DFT results

When the Ga2SbAs(110) surface in #31 is calculated with DFT (r2SCAN), the specific surface energy is 0.50 J m⁻².
We ran DFT (r2SCAN) on the RbAg2Au3(21-31) surface in #191 and found that its specific surface energy is 0.65 J m⁻².